We ran DFT-r2SCAN on ScNi2Zn4 (space group I4/mmm, #139) and found that its imaginary part of the interband dielectric function at 3 eV is 15 and its imaginary part of the interband dielectric function at 5 eV is 8.3.
When YAuBi2 (space group P4/nmm, #129) is calculated with r2SCAN+rVV10, the imaginary part of the interband dielectric function at 0.5 eV is 86, the imaginary part of the interband dielectric function at 0.75 eV is 42, the imaginary part of the interband dielectric function at 1 eV is 31, the imaginary part of the interband dielectric function at 1.25 eV is 35, the imaginary part of the interband dielectric function at 1.5 eV is 33 and the imaginary part of the interband dielectric function at 2 eV is 29.
When Sr3PdSn3Ge2 (space group P-62m, #189) is calculated with DFT-r2SCAN, the imaginary part of the interband dielectric function at 0.5 eV is 54, the imaginary part of the interband dielectric function at 0.75 eV is 21, the imaginary part of the interband dielectric function at 1 eV is 22, the imaginary part of the interband dielectric function at 1.25 eV is 30, the imaginary part of the interband dielectric function at 1.5 eV is 23 and the imaginary part of the interband dielectric function at 2 eV is 17.
We ran r2SCAN+rVV10 on zirconium monofluoride (space group R-3m, #166) and found that its imaginary part of the interband dielectric function at 3 eV is 11 and its imaginary part of the interband dielectric function at 5 eV is 5.7.